{"formula": "MgSiO3 post-perovskite", "sg": "Cmcm", "xc": "r²SCAN", "hole effective mass in the Fröhlich model [m₀]": 2.8, "Frohlich mass (electron) [m₀]": 0.40}
{"formula": "beta-yttrium trifluoride", "xc": "r²SCAN", "hole effective mass in the Fröhlich model [m₀]": 10, "Frohlich mass (electron) [m₀]": 3.6}